formula & space group & system & functional & remark & result \\
\hline
RbKSrCr2O8 & R3m & - & HSE06 & - & volume 16 Å³ per atom \\
CdZn₄Mg₆Si & Cmmm & - & PET-MAD-S 1.6 (machine-learned potential) & - & volume 18 Å³ per atom \\
CuFe2Si & Fm-3m & - & PBEsol & - & energy of formation -0.2 eV per atom \\
Ni₄PdPtMn₂ & Pmm2 & - & PBEsol+DMFT & - & largest lasting moment of a d shell in the paramagnet 3.751 μB; largest instantaneous moment of a d shell 3.880 μB \\
In₈Au₂CaSr & Pmm2 & - & PET-OMat-S (machine-learned potential) & without LO-TO splitting & top optical phonon 158 cm⁻¹ \\
CH₆F₆N₃As & R3̄m & under an applied pressure of 1.5 GPa & r2SCAN+D3(BJ) & without LO-TO splitting & top optical phonon 3705 cm⁻¹ \\
VNi6Ge6 & P6/mmm & on the lattice of HfNi6Ge6 & r²SCAN & - & net moment 0.2 μB per atom \\
Zr2NiSbP & P63/mmc & +3.6% biaxial strain in the (0001) plane & r²SCAN & - & lattice constant a 3.979 Å; lattice constant c 13.77 Å; density 6.927 g/cm³; mean distance to the nearest neighbour 2.634 Å; shortest distance from Sb to its first shell of neighbours 2.910 Å; longest distance from Sb to its first shell of neighbours 2.910 Å \\
SiN & Pnnm & - & PBEsol & - & elastic Debye temperature 786.3 K \\
SnNiCu₂ & R3m & - & LDA & - & density of states within about 0.2 eV of the Fermi level 0.423 states/eV per atom \\
AgScKFrCl₆ & F4̄3m & - & r²SCAN & - & volume 28 Å³ per atom \\
CoPt₂TiGe₂ & P6̄m2 & under an applied pressure of 9 GPa & HSE06 & - & density of states within about 0.2 eV of the Fermi level 0.347 states/eV per atom; spin polarisation near the Fermi level 7.30 %; largest spin moment on one atom 1.884 μB \\
Mg₄PbS₃Se₂ & Imm2 & - & HSE06 & - & density 3.517 g/cm³; mean distance to the nearest neighbour 2.529 Å; lattice constant a 4.154 Å; lattice constant b 4.208 Å; lattice constant c 30.18 Å; mean distance from the Mg site to its 4 nearest neighbours 2.512 Å \\
PtCoFe₁₄ & I4/mmm & - & EAM (force field) & - & lowest optical phonon at the zone centre (negative if imaginary) 107.3 cm⁻¹ \\
Pt₃Co & P4/mmm & - & PBEsol & - & density of states within about 0.2 eV of the Fermi level 1.145 states/eV per atom; mean Fermi velocity 3.786 10⁵ m/s; spin polarisation near the Fermi level -16.96 %; shear modulus (Hill average) 102.7 GPa; Young's modulus (Hill average) 273.3 GPa; elastic constant C11 469.3 GPa \\
CrFeNd₂O₆ & P4/mmm & - & PBEsol & - & density of states within about 0.2 eV of the Fermi level 1.718 states/eV per atom; spin polarisation near the Fermi level 78.41 %; largest spin moment on one atom 3.042 μB \\